Simulation summary

At the HSE06 level, an O vacancy plus S close to the interface between monoclinic-phase HfO2(001) and amorphous SiO2 (within monoclinic HfO2, 0.2 Å away from interface no. 1) (remark: one site in one model; the defect moves or rebonds away from this site; this method missed its lab check) shows an isotropic part of the 33S hyperfine tensor at the atom with the largest spin, charge state +1 of 23.7 MHz.

At the HSE06 level, Pd on Al's site in wurtzite AlN in P63mc (charge -2, spin 1/2, about Cs symmetry, nucleus: Al with 4 N at 1.89 Å, 5.04 Å from the atom with the most spin) shows an e²qQ/h of ²⁷Al of 0.13 MHz, a N↑ − N↓ in the atom's Voronoi cell of 0.004 electrons, a net s-electron spin within the atom's projector augmented-wave sphere of 0.001 electrons and a p contribution to the site's PAW-sphere spin magnetisation of 0.002 electrons.

At the HSE06 level, interstitial hydrogen paired with gallium on the aluminum site (H_i–Ga_Al) in alpha-alumina in R-3c, rhombohedral (μ_tot(q = +1) = 0 μB, μ_tot(q = 0) = 1 μB, q = 0 in a metastable atomic configuration) (remark: one charge is never the lowest (negative U); such energies were too low in their lab check) shows an E_opt (vertical), electron photoionization to the conduction band from charge 0 of 3.10 eV and a vertical emission energy for radiative capture of a hole by the defect in charge state 0 of 5.02 eV.

At the harmonic transition-state theory on RPBE//rev-vdW-DF2 level, the reaction SiH3Cl* → SiH3* + Cl* on Ni-terminated δ-Ni2Si(100) (axes b < a < c) precovered with 5.7 Cl per nm² (1.05 nm² surface supercell) (remark: the layer rearranges into a higher form than its reference, and a lower one may exist; the barrier may be too high, as the path starts above the reactants' lowest state) shows a decadic logarithm of the forward rate coefficient in s⁻¹ at 200 °C of 6.5, a decadic logarithm of the forward rate coefficient in s⁻¹ at 300 °C of 7.5 and a decadic logarithm of the forward rate coefficient in s⁻¹ at 400 °C of 8.3.

According to harmonic transition-state theory on r2SCAN+rVV10//rev-vdW-DF2, the reaction SiH2Cl2* → SiHCl2* + H* on Ru/Si-terminated CsCl-type RuSi(110) precovered with 3.1 PF3 per nm² (0.97 nm² cell) (remark: the same calculation in rev-vdW-DF2 missed its lab check on clean surfaces' barriers) has a log10 of the reverse rate constant in s⁻¹ at 300 °C, per site at unit coverages of 9.4 and a log10 of the reactive sticking coefficient at 300 °C, neglecting site blocking by the layer of 0.0.

According to r2SCAN+rVV10, the band of the antisymmetric N-C stretch of CH2 bonded to C and N (mixed with the skeletal bend at CH2 bonded to two C; one mode per cell) at the reacting site after the step O-H* + SiMe3(NC4H8) → O-SiMe2(NC4H8)* + CH4 on OH-terminated α-cristobalite SiO2(101) with 4.9 single Si-OH groups per nm² (1.6 nm² supercell) (remark: the product may have lower forms) has a mean bond length ⟨r⟩ of the stretching bonds of 1.480 angstrom, a Cartesian force constant of the bonded pair projected onto the bond axis of 15.6 eV/Å² and a portion of the band attributable to the stated motion of 47 %.

At the r2SCAN ΔSCF on r2SCAN+rVV10 geometries level, an F atom (in C4F4; bonded to C, and to Zr of the surface) of reacted hexafluorobutadiene (split into C4F4 (on O and Zr) and 2 × F (on Zr)) on pristine (-111) facet of m-ZrO2 (coverage 0.75 × 10¹⁴ cm⁻²) (remark: not checked against measurements; other products may be lower) shows an E_B(F 1s) minus E_B of F bonded to C in gaseous C4F6 (F–C 1.31 Å) of -3.19 eV, an initial-state part of the F 1s shift (relative to F bonded to C in gaseous C4F6, F-C 1.31 Å) of -1.07 eV and a final-state (screening) part of the F 1s shift (relative to F bonded to C in gaseous C4F6, F-C 1.31 Å) of -2.12 eV.

According to r2SCAN, interstitial hydrogen paired with carbon on the silicon site (H_i–C_Si) in zinc blende Si0.5Ge0.5 in F-43m, cubic (ordered alloy, total magnetic moment 0 μB for q = +1 and 1 μB for q = 0) (remark: the same atoms are lower as another defect; one charge would lose its carrier to a band; such energies were too low in their lab check) has a vertical emission energy for radiative electron capture at charge state +1 of 0.74 eV.